- Hf2ZrTiSe8 [C2/m]: DFT-LDA DOS near E$_{F}$ (about ±0.4 eV) 0.205 states/eV per atom
- LiLa$_{2}$RuO$_{6}$ [No. 14], uniaxial [100] strain of -1%: DFT (PBEsol) total magnetic moment per atom 0.30 μB per atom
- Ta$_{3}$MgN [No. 63]: r2SCAN meta-GGA V/N 15.5 Å3/atom
- SrNiMnGe$_{2}$ [No. 119], biaxially strained by -1.5% in the (110) plane: r2SCAN meta-GGA calculated energy band gap 0.00 eV
- Ni5Ag2Sb [I4/mmm]: DFT (PBEsol) calculated energy band gap 0.00 eV
- ScNbMnFe [P-43m]: DFT (PBEsol) density ρ 7.263 g/cm^3, mean nearest-neighbour distance 2.591 Å, a 6.104 Å
- Ba$_{2}$BiPO$_{6}$ [No. 225]: DD-PBE0 calculated energy band gap 4.34 eV
- BaIn$_{2}$SnO$_{6}$ [No. 148], using the SrIn$_{2}$SnO$_{6}$ cell parameters: r²SCAN+rVV10 calculated energy band gap 3.05 eV